Computed values

crystal  symmetry  functional  ΔEf [eV per atom]
Ca2Pt5Ge3 (calcium platinum germanide)  Ibam  r²SCAN  -0.8